PBEsol+D3 predicts that AgInGeTe4 (space group No. 82) (remark: doubtful: the gap is so narrow that the bands may be inverted) has an electron effective mass of 0.06 electron masses.
DFT-r2SCAN gives YAlSi2O7 (space group No. 5) an electron effective mass of 0.52 electron masses.
DFT-r2SCAN gives Zn3WN4 (space group No. 121) an electron effective mass of 0.66 electron masses.
DFT-PBEsol predicts that Zn4SSe2Te (space group No. 160) has an electron effective mass of 0.10 electron masses.
BEEF-vdW predicts that Sc4In2GaN7 (space group No. 160) has an electron effective mass of 0.47 electron masses.
r2SCAN+rVV10 predicts that CdPbBr6 (space group No. 148) has an electron effective mass of 0.25 electron masses.
DFT-PBEsol predicts that InAlB2N4 (space group No. 6) has an electron effective mass of 0.37 electron masses.
MGGAC predicts that HgZn2Se3 (space group No. 44) has an electron effective mass of 0.14 electron masses.